DFT results

crystal, symmetry, theory, rigidity modulus [GPa], elastic modulus (E) [GPa]
Hf₂Cu₂In, P4₂/mnm, r2SCAN meta-GGA, 68, 174
V₃Pd₅, Pbam, r2SCAN meta-GGA, 70, 186
K₂Sr₃Br₈, C2/m, r2SCAN meta-GGA, 5, 12
Y6Al2SiS14, P3, r2SCAN meta-GGA, 33, 85
AgMg₂GaS₄, Pmn2₁, r2SCAN+rVV10, 20, 54
Pr₂MoC₂, P4₂/mnm, r2SCAN meta-GGA, 65, 167
Rh2Ge, Pnma, r2SCAN meta-GGA, 75, 203
Ba₂CdAs₂, Cmc2₁, r2SCAN meta-GGA, 22, 56